## cubic MgCuNiAl (F4̄3m, #216)
DFT-LDA results
formation energy: -0.32 eV per atom

## triclinic CsRb₂GaF₆ (P1̄, #2)
GGA-PBEsol results
formation energy: -2.79 eV per atom

## Au2SiBi2 (P21/m)
HSE results
formation energy: 0.13 eV per atom

## trigonal Ba₃Fe₂PbO₉ (P3̄m1, #164)
mBEEF results
remark: not the ground state; doubtful: it includes the strain energy of another functional's geometry
formation energy: -2.05 eV per atom

## rhombohedral BiTlF₆ (R3̄, #148)
r²SCAN results
remark: doubtful: it relaxed to a cell whose proportions differ from the given one's by over 8%
formation energy: -2.24 eV per atom

## tetragonal Al₂CS (P4̄m2, #115)
GGA-PBEsol results
formation energy: -0.53 eV per atom

## orthorhombic ordered Sr₀.₇₅Ca₀.₂₅S (Cmmm, #65)
vdW-DF-C09 results
formation energy: -2.48 eV per atom

## orthorhombic AgLaY (Cmcm, #63)
PET-MAD-S 1.6 (machine-learned potential) results
formation energy: -0.18 eV per atom

## rhombohedral Zr₂N (R3̄m, #166)
r²SCAN results
formation energy: -1.31 eV per atom

## VHf2WC4 (Pmmm)
r²SCAN results
formation energy: -0.58 eV per atom

## monoclinic RbKPdBr₃Cl (Pm, #6)
HSE results
formation energy: -1.44 eV per atom

## tetragonal CaRhN (P4/mmm, #123)
HSE results
remark: doubtful: it includes the strain energy of another functional's geometry
formation energy: -0.60 eV per atom

## cubic Li₂MgIn (Fm3̄m, #225)
LAK results
formation energy: -0.27 eV per atom

## hexagonal ordered TaW₀.₅Mo₀.₅P₂ (P6̄m2, #187)
r²SCAN results
formation energy: -0.77 eV per atom

## RuMoSi4C6 (P3m1)
HSE results
formation energy: 0.13 eV per atom

## CaZnAsN (P4/nmm)
BEEF-vdW results
formation energy: -0.35 eV per atom

## orthorhombic CdZn₂S₂Se (Imm2, #44)
r²SCAN results
formation energy: -0.88 eV per atom

## rhombohedral ordered In₀.₂₅Al₀.₇₅As₀.₂₅Sb₀.₇₅ (R3m, #160)
PBEsol+D3(BJ) results
remark: doubtful: it includes the strain energy of another functional's geometry
formation energy: -0.04 eV per atom

## tetragonal ReAlGe (P4/nmm, #129)
DFT-LDA results
remark: doubtful: it includes the strain energy of another functional's geometry
formation energy: -0.23 eV per atom

## tetragonal HfNbO₄ (I4̄m2, #119)
GGA-PBEsol results
formation energy: -2.97 eV per atom

## tetragonal Mn₃Si₄ (I4/mmm, #139)
r²SCAN-L results
formation energy: -0.21 eV per atom

## triclinic AuSeH (P1̄, #2)
HSE06+D3(BJ) results
formation energy: 0.05 eV per atom

## ZrTaAlC (P63mc)
DFT-LDA results
formation energy: -0.66 eV per atom

## tetragonal ordered CuS₀.₅Te₀.₅ (P4̄m2, #115)
MACE-MPA-0 (machine-learned potential) results
formation energy: -0.15 eV per atom